{"compound": "Cd₄SeTe₃", "space_group": "Amm2", "method": "Stillinger-Weber (force field)", "bulk modulus [GPa]": 45}
{"compound": "Pt₂AuSn₄", "space_group": "R-3m", "method": "GGA-PBEsol", "bulk modulus [GPa]": 109}
{"compound": "CaLaAl₂Si₂", "space_group": "C2/m", "method": "GGA-PBEsol", "bulk modulus [GPa]": 68}
{"compound": "Nb₅VMo₆Si₄", "space_group": "C2", "method": "PET-MAD-S 1.6 (machine-learned potential)", "bulk modulus [GPa]": 183}
{"compound": "RbLiCdTe₂", "space_group": "I-4m2", "method": "PET-OMat-S (machine-learned potential)", "bulk modulus [GPa]": 17}
{"compound": "Li2BaP2", "space_group": "Fmmm", "method": "GGA-PBEsol", "bulk modulus [GPa]": 47}
{"compound": "Ca₂Ni₃CuSi₂", "space_group": "P3m1", "method": "GGA-PBEsol", "bulk modulus [GPa]": 84}
{"compound": "Sr₂CdPAs", "space_group": "Cmc2₁", "method": "SevenNet-0 (machine-learned potential)", "bulk modulus [GPa]": 40}